Simulation summary

K3ErSi3O8(OH)2 (space group Pnma), hydrogen-site vacancy (V_H) by r²SCAN with HSE06 band edges (remark: 4f levels left out) → transition level above valence band (+1/0) 1.38 eV, transition level below conduction band (+1/0) 5.15 eV
CuOsCl6 (space group C2/m) by r²SCAN+U+rVV10 → field gradient Vzz (Os) 14.7 ×10²¹ V/m², field gradient's asymmetry (Os) 0.14
hexagonal Al4SiC4 by HSE06+SOC → undoped Seebeck coefficient with scattering by density of states (900 K) -1056 μV/K
barium magnesium carbonate (space group R-3c), substitutional vanadium on the magnesium site, under the most favorable growth conditions for the defect by r²SCAN with HSE06 band edges → formation energy with Fermi level at valence band top (charge +3) -4.17 eV, formation energy with Fermi level at valence band top (charge +2) -3.93 eV, formation energy with Fermi level at valence band top (charge +1) -2.44 eV, formation energy with Fermi level at valence band top (charge 0) 0.89 eV, formation energy with Fermi level at valence band top (charge -1) 6.47 eV, formation energy with Fermi level at valence band top (charge -2) 12.36 eV
YFeGa (space group C2/m) by r²SCAN+SOC → orbital moments (spins along [−0.08 0 1], Y) -0.006 μB, orbital moments (spins along [−0.08 0 1], Fe) 0.052 μB, orbital moments (spins along [−0.08 0 1], Ga) -0.002 μB, orbital moments (spins along [1 0 0.82], Y) -0.005 μB, orbital moments (spins along [1 0 0.82], Fe) 0.048 μB, orbital moments (spins along [1 0 0.82], Ga) 0.001 μB
NaBr2Cl6 (space group C2/c) by r²SCAN+rVV10 → electrons per atom (filled shells, Br 4p) 4.7, band centre from the valence band top (filled shells, Br 4p) -2.48 eV, electrons per atom (filled shells, Cl 3p) 5.2, band centre from the valence band top (filled shells, Cl 3p) -2.27 eV
Ba4GdSbO8 (space group Cmmm) by r²SCAN+SOC → orbital moments (spins along c, Gd) 0.018 μB, orbital moments (spins along a, Gd) 0.019 μB
Y2FeAl8 (space group P4/mmm) by r²SCAN+SOC → orbital moments (spins along c, Fe) 0.038 μB, orbital moments (spins along a, Fe) 0.054 μB
Ag2U3S8 (space group C2/m) by r²SCAN+rVV10 → electrons per atom (filled shells, Ag 4d) 9.8, band centre from the valence band top (filled shells, Ag 4d) -3.54 eV, electrons per atom (filled shells, U 6d) 2.5, electrons per atom (filled shells, U 5f) 2.8, band centre from the valence band top (filled shells, U 5f) -1.29 eV, electrons per atom (filled shells, S 3p) 4.4
Cu(O2)F2 (space group C2/m) by r²SCAN+rVV10 → electron mass within layers 13 m_e, electron density of states mass 20 m_e, effective density of conduction states at 300 K 2.3e+21 per cm³, distance to the next conduction band of its spin 0.00 eV, distance to the conduction bottom of the other spin 1.55 eV, hole mass 12 m_e
Y2MnN3 (space group Immm) by r²SCAN+SOC → orbital moments (spins along a, Mn) -0.008 μB, orbital moments (spins along c, Mn) 0.002 μB
Pt2Zn (space group I4/mmm) by r2SCAN → field gradient Vzz (Pt) 6.57 ×10²¹ V/m², field gradient's asymmetry (Pt) 0.00
ordered PtSe0.25S0.75 (space group P-4m2) by HSE06+SOC → undoped Seebeck coefficient (600 K) -258 μV/K
PuRhPdAu (space group Pmmm) by r2SCAN → field gradient Vzz (Au) -15.4 ×10²¹ V/m², field gradient's asymmetry (Au) 0.00, quadrupole coupling size (Au) 204 MHz, highest NQR line (Au) 102 MHz
BaLaAuS3 (space group Cmcm) by r²SCAN+SOC → undoped conductivity over relaxation time (900 K) 1.9e-05 ×10¹⁸ per Ω m s
ScAuGaAl (space group Pmmm), Mössbauer hyperfine parameters of 197Au by r2SCAN → quadrupole splitting (Au) -0.63 mm/s, field gradient Vzz (Au) -5.83 ×10²¹ V/m², field gradient's asymmetry (Au) 0.39
cobalt trifluoride (space group P3121) by r²SCAN+U shifted to the HSE06 gap → onset of direct absorption at 1 per μm 4.32 eV, theoretical onset above band gap 0.04 eV, onset of direct absorption at 10 per μm 4.72 eV, direct absorption at 589 nm 0.00 per μm, efficiency of an ideal solar cell 0.5 μm thick by direct absorption 0.0 %
SnSbSe3 (space group P21/m) by r²SCAN+rVV10 → rms displacement at 298 K (Sn, b) 0.107 Å, rms displacement at 298 K (Sb, b) 0.101 Å
Mn3Ir (space group Pmmn) by r2SCAN → Curie Weiss temperature -2200 K
Co2Ni2Ir (space group C2/m) by r2SCAN → field gradient Vzz (Ir) -2.94 ×10²¹ V/m², field gradient's asymmetry (Ir) 0.57, quadrupole coupling size (Ir) 57.9 MHz, highest NQR line (Ir) 30.5 MHz
Rh5Pt4 (space group I4/mmm) by r2SCAN → field gradient Vzz (Pt) -0.47 ×10²¹ V/m², field gradient's asymmetry (Pt) 0.01
Li8PbO6 (space group R-3), holes by HSE06+SOC → Seebeck coefficient at 600 K (doping 1e+18 per cm³) 854 μV/K, Seebeck coefficient at 600 K (doping 1e+19 per cm³) 655 μV/K, Seebeck coefficient at 600 K (doping 1e+20 per cm³) 457 μV/K, Seebeck coefficient at 600 K (doping 1e+21 per cm³) 259 μV/K
ZnAl2S4(100) covered by ZrC(100) by r²SCAN+rVV10 with HSE06 band edges (remark: this method failed a lab check: a barrier's change between two metals on one substrate) → electron barrier 1.26 eV, hole barrier 2.15 eV
FePt4ZnGa2 (space group P4/mmm) by r²SCAN+SOC → orbital moments (spins along c, Fe) 0.014 μB, orbital moments (spins along a, Fe) 0.067 μB
Ca2Nb2O7 (space group Fd-3m), O vacancy, site 8a at 0.12 0.12 0.12, in the growth that favours it most by r²SCAN with HSE06 band edges (remark: further charges may be stable; The perfect crystal gains by a distortion that a defect or a carrier set off in another calculation, so it is probably unstable at 0 K, and these numbers are for the undistorted form) → formation energy with Fermi level in mid gap -0.56 eV
amorphous SiO2/largely crystalline HfO2 with an oxide layer of 50% Ga and 50% Mo by r2SCAN (remark: a learned potential made the glass; the threshold shift missed its lab check) → threshold shift -0.040 V, energy per cation from its crystalline oxide 0.083 eV
Fe4Co8AlSi3 (space group R-3m) by r²SCAN+SOC → orbital moments (spins along c, Al) -0.002 μB, orbital moments (spins along a, Al) -0.002 μB
Fe2NiAl (space group P4/mmm) by r²SCAN+SOC → orbital moments (spins along c, Fe) 0.049 μB, orbital moments (spins along a, Fe) 0.049 μB
Ba7Zr(BO3)6 (space group R-3), substitutional niobium on the zirconium site (Nb_Zr), under the most favorable growth conditions for the defect by r²SCAN with HSE06 band edges (remark: further charges may be stable) → formation energy with Fermi level in mid gap -0.33 eV
Cu6InO8 (space group Fm-3m), neutral indium-site vacancy (V_In), μ_In at the In-rich limit by r2SCAN (remark: ends as Cu on In's site beside a vacancy of Cu) → formation energy 6.59 eV
BaNiO2 (space group Cmcm), substitutional praseodymium on the barium site (Pr_Ba), under the most favorable growth conditions for the defect by r²SCAN with HSE06 band edges (remark: further charges may be stable) → formation energy with Fermi level at valence band top (charge +1) -0.19 eV
V5PdPt4 (space group P4/mmm) by r²SCAN+SOC → magnetic anisotropy constant -1.67 MJ/m³, magnetic anisotropy energy -0.30 meV per magnetic atom